Computed values

[r2SCAN+rVV10] ScBa2GeS5 (space group Cmc21, no. 36): average Bader charge of Ba = 1.49 e, average Bader charge of Sc = 1.87 e, average Bader charge of Ge = 1.09 e, average Bader charge of S = -1.19 e
[r2SCAN meta-GGA] Ca5Zn2Sn5 (space group Immm): average Bader charge of Ca = 1.35 e, average Bader charge of Zn = -0.25 e, average Bader charge of Sn = -1.25 e
[r2SCAN+U+rVV10] Fe2RuBr8 (space group C2/m): average Bader charge of Fe = 1.35 e, average Bader charge of Ru = 0.78 e, average Bader charge of Br = -0.44 e
[r2SCAN+rVV10] C5H12N2O3 (space group P2/c, no. 13): average Bader charge of C = 0.79 e, average Bader charge of H = 0.19 e, average Bader charge of O = -1.19 e, average Bader charge of N = -1.34 e
[r2SCAN meta-GGA] Sn4Ni3MgLa2 (space group P-4m2, no. 115): average Bader charge of La = 1.50 e, average Bader charge of Mg = 1.51 e, average Bader charge of Ni = -0.65 e, average Bader charge of Sn = -0.64 e
[r2SCAN meta-GGA] InIrMg (space group Fddd, no. 70): average Bader charge of Mg = 1.53 e, average Bader charge of Ir = -1.93 e, average Bader charge of In = 0.40 e
[r2SCAN+U] FeSb2O6 (space group P42/mnm, no. 136): average Bader charge of Fe = 1.54 e, average Bader charge of Sb = 3.09 e, average Bader charge of O = -1.29 e
[r2SCAN meta-GGA] ZnAuCu4 (space group P21/m, no. 11): average Bader charge of Cu = 0.07 e, average Bader charge of Au = -0.64 e, average Bader charge of Zn = 0.34 e
[r2SCAN meta-GGA] Co4ScCa (space group F-43m, no. 216): average Bader charge of Ca = 1.20 e, average Bader charge of Sc = 1.45 e, average Bader charge of Co = -0.66 e
[r2SCAN+rVV10] GeO2N (space group P2/m): average Bader charge of Ge = 2.53 e, average Bader charge of O = -1.26 e, average Bader charge of N = 0.00 e
[r2SCAN+rVV10] C18H12BeN2O2S2 (space group Aea2, no. 41): average Bader charge of N = -1.45 e, average Bader charge of H = 0.08 e, average Bader charge of Be = 1.75 e, average Bader charge of C = 0.13 e, average Bader charge of O = -1.38 e, average Bader charge of S = 0.32 e
[r2SCAN meta-GGA] Al2Ga5 (space group C2/c, no. 15): average Bader charge of Ga = -0.34 e, average Bader charge of Al = 0.85 e
[r2SCAN meta-GGA] Pd8Pt2Cu (space group C2/m): average Bader charge of Pd = 0.00 e, average Bader charge of Pt = -0.17 e, average Bader charge of Cu = 0.30 e
[r2SCAN+rVV10] PaGa2NaI8 (space group P2/m, no. 10): average Bader charge of Na = 0.87 e, average Bader charge of Ga = 0.57 e, average Bader charge of Pa = 2.12 e, average Bader charge of I = -0.52 e
[r2SCAN+rVV10] K3Au3Cl8 (space group C2/c): average Bader charge of K = 0.88 e, average Bader charge of Au = 0.51 e, average Bader charge of Cl = -0.52 e
[r2SCAN meta-GGA] DyRhBi (space group P-62m): average Bader charge of Dy = 1.57 e, average Bader charge of Rh = -1.19 e, average Bader charge of Bi = -0.38 e
[r2SCAN meta-GGA] CoY7Se5 (space group Cmc21, no. 36): average Bader charge of Y = 1.54 e, average Bader charge of Co = -2.63 e, average Bader charge of Se = -1.62 e
[r2SCAN meta-GGA] Ta2Se (space group C2/m, no. 12): average Bader charge of Ta = 0.52 e, average Bader charge of Se = -1.04 e
[r2SCAN meta-GGA] Li4GeTcO6 (space group C2, no. 5): average Bader charge of Li = 0.90 e, average Bader charge of Ge = 2.47 e, average Bader charge of Tc = 2.05 e, average Bader charge of O = -1.35 e
[r2SCAN meta-GGA] TiZnAl6 (space group P4/mmm): average Bader charge of Ti = 0.89 e, average Bader charge of Zn = -0.41 e, average Bader charge of Al = -0.08 e
[r2SCAN meta-GGA] tetragonal BaNi2As2 (space group I4/mmm): average Bader charge of Ba = 1.31 e, average Bader charge of Ni = 0.04 e, average Bader charge of As = -0.70 e
[r2SCAN meta-GGA] Heusler MnCo2Sb (space group Fm-3m, no. 225): average Bader charge of Co = -0.28 e, average Bader charge of Mn = 0.62 e, average Bader charge of Sb = -0.06 e
[r2SCAN+rVV10] C14H14B2CuN2O8S4 (space group P-1, no. 2): average Bader charge of S = -0.18 e
[r2SCAN meta-GGA] OsNa2O4 (space group P-62m, no. 189): average Bader charge of Na = 0.89 e, average Bader charge of Os = 2.49 e, average Bader charge of O = -1.07 e
[r2SCAN meta-GGA] AlCo2Mg (space group P4/mmm, no. 123): average Bader charge of Mg = 1.56 e, average Bader charge of Co = -1.65 e, average Bader charge of Al = 1.75 e
[r2SCAN meta-GGA] RuCs3F7 (space group P4/mbm, no. 127): average Bader charge of Cs = 0.93 e, average Bader charge of Ru = 2.19 e, average Bader charge of F = -0.71 e
[r2SCAN meta-GGA] IrRuNb6 (space group Pm-3, no. 200): average Bader charge of Nb = 0.68 e, average Bader charge of Ru = -1.79 e, average Bader charge of Ir = -2.27 e
[r2SCAN meta-GGA] Ga3ZnSr6 (space group P21/m, no. 11): average Bader charge of Sr = 1.19 e, average Bader charge of Zn = -1.98 e, average Bader charge of Ga = -1.72 e
[r2SCAN+rVV10] CsHgCl2 (space group I4/mmm): average Bader charge of Cs = 0.86 e, average Bader charge of Hg = 0.50 e, average Bader charge of Cl = -0.68 e
[r2SCAN+rVV10] C8H6ClF3N2O4 (space group P-1, no. 2): average Bader charge of C = 0.51 e, average Bader charge of H = 0.25 e, average Bader charge of O = -1.05 e, average Bader charge of N = -1.33 e, average Bader charge of Cl = 3.31 e, average Bader charge of F = -0.67 e
[r2SCAN meta-GGA] Pt3Pd2Ti4 (space group C2/m, no. 12): average Bader charge of Ti = 1.44 e, average Bader charge of Pd = -0.77 e, average Bader charge of Pt = -1.40 e
[r2SCAN+rVV10] C12H8N4S4Zn (space group C2/c, no. 15): average Bader charge of Zn = 1.30 e, average Bader charge of C = 0.23 e, average Bader charge of N = -1.43 e, average Bader charge of H = 0.11 e, average Bader charge of S = 0.19 e